## PF<sub>3</sub>* → PF<sub>2</sub>* + F* on Ru(0001)
harmonic transition-state theory on r2SCAN+rVV10//rev-vdW-DF2 results
remark: the same calculation in rev-vdW-DF2 missed its lab check on barriers
log10 of the forward rate constant in s⁻¹ (200 °C): 3.1
log10 of the forward rate constant in s⁻¹ (300 °C): 4.8
log10 of the forward rate constant in s⁻¹ (400 °C): 5.9
log10 of the backward rate constant in s⁻¹ (300 °C, per site at unit coverages): 3.4
log10 of the reaction probability per collision from the gas (300 °C): 0.0